{"compound": "the reaction CH3CH2I* → C2H5* + I* on Mo(110) precovered with 2.3 (Cp) per nm²", "system": "1.75 nm² cell", "method": "RPBE//rev-vdW-DF2", "remark": "the clean surface's cell may differ in width", "change in transition-state energy from the clean surface, with both energies relative to the gas [eV]": 0.48}
{"compound": "reaction Ru(PhEt)(chd)* → Ru(cyclo[C(CHCH3)CHCHCHCHCH])(chd)* + H* on Ru(0001) precovered with 7.5 CO per nm²", "system": "1.59 nm² cell, PhEt: ethylbenzene, chd: 1,3-cyclohexadiene", "method": "RPBE//rev-vdW-DF2", "remark": "the barrier may be too high, as the path starts above the reactants' lowest state", "change in transition-state energy from the clean surface, with both energies relative to the gas [eV]": 1.94}
{"compound": "the reaction Ni(tmeda)Cl2* → NiCl2* + tmeda* on Ni/Si-terminated NiSi(111) precovered with 5.2 CH3 per nm²", "system": "1.54 nm² cell, tmeda: tetramethylethylenediamine", "method": "r2SCAN+rVV10//rev-vdW-DF2", "remark": "the same calculation in rev-vdW-DF2 missed its lab check on clean surfaces' barriers; the clean surface's value is doubtful; DFT didn't follow the whole path; may be bound too weakly, as this method favours another spin; it binds differently on the clean surface", "change in transition-state energy from the clean surface, with both energies relative to the gas [eV]": 2.35}
{"compound": "reaction SiCl4* → SiCl3* + Cl* on Si-terminated PtSi(011) (axes b < a < c) precovered with 3.8 CH3 per nm²", "system": "surface cell area 1.58 nm²", "method": "rev-vdW-DF2", "remark": "this method missed its lab check on clean surfaces' barriers; the saddle is mainly another motion than the bond's breaking; it binds differently on the clean surface", "change in transition-state energy from the clean surface, with both energies relative to the gas [eV]": -0.14}
{"compound": "reaction Rh(EtCp)(CO)2* → Rh(cyclo[C(CHCH3)CHCHCHCH])(CO)2* + H* on Rh(111) precovered with 1.3 (EtCp) per nm²", "system": "surface cell area 1.57 nm²", "method": "r2SCAN+rVV10//rev-vdW-DF2", "remark": "the same calculation in rev-vdW-DF2 missed its lab check on clean surfaces' barriers; the slab's lower magnetic state isn't used; the clean surface's value is doubtful", "change in transition-state energy from the clean surface, with both energies relative to the gas [eV]": -0.02}
{"compound": "reaction Ir(cod)(Cp)* → Ir(cyclo[CCH2CH2CHCHCH2CH2CH])(Cp)* + H* on Ir(111) precovered with 1.2 (Cp) per nm²", "system": "1.61 nm² cell, cod: 1,5-cyclooctadiene", "method": "r2SCAN+rVV10//rev-vdW-DF2", "remark": "the same calculation in rev-vdW-DF2 missed its lab check on clean surfaces' barriers; it binds differently on the clean surface", "change in transition-state energy from the clean surface, with both energies relative to the gas [eV]": 0.65}
{"compound": "the reaction CO* → C* + O* on Si-terminated NbSi2(10-12) precovered with 11.7 O per nm²", "system": "1.53 nm² cell", "method": "rev-vdW-DF2", "remark": "this method missed its lab check on clean surfaces' barriers; the layer has a lower arrangement that the search missed; the surface itself rearranges; may include a further rebuilding of the surface", "change in transition-state energy from the clean surface, with both energies relative to the gas [eV]": -0.61}
{"compound": "SiH3N(CH3)2(ads) → N(CH3)2(ads) + SiH3(ads) on TaSi2(10-12) (Si termination, F precoverage 15.7 nm⁻²)", "system": "surface cell area 1.53 nm²", "method": "RPBE//rev-vdW-DF2", "remark": "the layer has a lower arrangement that the search missed; the barrier may be too high, as the path starts above the reactants' lowest state; the surface itself rearranges; counts from the reactant's rearranged layer; the top may be too high, as its layer is in a higher form than the reactant's; the search may have missed a lower arrangement of the layer; may include a further rebuilding of the surface; only an estimate, as no saddle converged; it binds differently on the clean surface", "change in transition-state energy from the clean surface, with both energies relative to the gas [eV]": 2.88}
{"compound": "reaction Ni(CH2CHCH2)(Cp)* → Ni(CH2CHCH2)* + (Cp)* on Al/Ni-terminated NiAl(110) precovered with 12.8 Al per nm²", "system": "surface cell area 0.94 nm²", "method": "RPBE//rev-vdW-DF2", "remark": "the barrier may be far too high, as the path may not begin at the reactant's lowest pose; the saddle has no imaginary mode on a rigid slab; DFT didn't follow the whole path; it binds differently on the clean surface; the clean surface's value is doubtful", "change in transition-state energy from the clean surface, with both energies relative to the gas [eV]": -1.66}
{"compound": "reaction H2* + Cl* → HCl* + H* on Ru/Si-terminated CsCl-type RuSi(110) precovered with 8.2 Cl per nm²", "system": "surface cell area 0.97 nm²", "method": "r2SCAN+rVV10//rev-vdW-DF2", "remark": "the same calculation in rev-vdW-DF2 missed its lab check on clean surfaces' barriers; the layer has a lower arrangement that the search missed; the surface itself rearranges; the layer rearranges into a higher form than its reference, and a lower one may exist; the search may have missed a lower arrangement of the layer; it binds differently on the clean surface", "change in transition-state energy from the clean surface, with both energies relative to the gas [eV]": 1.37}
{"compound": "surface reaction SiCl2(ads) → SiCl(ads) + Cl(ads) on Co/Si-terminated CoSi(100) initially covered with 10.2 O adatoms per nm²", "system": "surface cell area 1.17 nm²", "method": "rev-vdW-DF2", "remark": "this method missed its lab check on clean surfaces' barriers; the saddle has no imaginary mode on a rigid slab; the surface itself rearranges; counts from the reactant's rearranged layer; may include a further rebuilding of the surface", "change in transition-state energy from the clean surface, with both energies relative to the gas [eV]": -0.12}
{"compound": "reaction Ni(CH2CHCH2)(Cp)* → Ni(CH2CCH2)(Cp)* + H* on Si-terminated NiSi2(111) precovered with 7.8 Cl per nm²", "system": "surface cell area 1.15 nm²", "method": "rev-vdW-DF2", "remark": "this method missed its lab check on clean surfaces' barriers; the surface itself rearranges; the layer rearranges into a higher form than its reference, and a lower one may exist; it binds differently on the clean surface; the clean surface's value is doubtful", "change in transition-state energy from the clean surface, with both energies relative to the gas [eV]": 3.06}
{"compound": "MoCl4* → MoCl3* + Cl* on Si-terminated tetragonal MoSi2(112) with 16.9 preadsorbed Si atoms/nm²", "system": "surface cell area 1.24 nm²", "method": "rev-vdW-DF2", "remark": "this method missed its lab check on clean surfaces' barriers; the layer has a lower arrangement that the search missed; the surface itself rearranges; counts from the reactant's rearranged layer; the barrier may be too low, as DFT didn't follow the whole path; the clean surface's value is doubtful", "change in transition-state energy from the clean surface, with both energies relative to the gas [eV]": 0.03}
{"compound": "the reaction Sc(acac)3* → Sc(CH3C(O)CHC(CH2)O)(acac)2* + H* on Al/Sc-terminated Al3Sc(111) precovered with 2.5 CH3CH(CH2)CH3 per nm²", "system": "2.03 nm² cell, acac: acetylacetonate", "method": "rev-vdW-DF2", "remark": "this method missed its lab check on clean surfaces' barriers; it binds differently on the clean surface", "change in transition-state energy from the clean surface, with both energies relative to the gas [eV]": 0.94}
{"compound": "reaction Ti(N(CH3)2)2Cl2* → Ti(CH3NCH2)(N(CH3)2)Cl2* + H* on Al-terminated γ-TiAl(110) precovered with 5.8 C2H5 per nm²", "system": "surface cell area 1.37 nm²", "method": "r2SCAN+rVV10//rev-vdW-DF2", "remark": "the same calculation in rev-vdW-DF2 missed its lab check on clean surfaces' barriers; the surface itself rearranges; the energy of spin polarization is rev-vdW-DF2's; may include a further rebuilding of the surface; the slab's lower magnetic state isn't used; it binds differently on the clean surface", "change in transition-state energy from the clean surface, with both energies relative to the gas [eV]": 2.59}
{"compound": "SiH2Cl2* → SiH2Cl* + Cl* on Si-terminated Mo3Si(110) with 8.9 Cl nm⁻² preadsorbed", "system": "surface cell area 1.35 nm²", "method": "rev-vdW-DF2", "remark": "this method missed its lab check on clean surfaces' barriers; the layer rearranges into a higher form than its reference, and a lower one may exist; DFT didn't follow the whole path; it binds differently on the clean surface", "change in transition-state energy from the clean surface, with both energies relative to the gas [eV]": 3.94}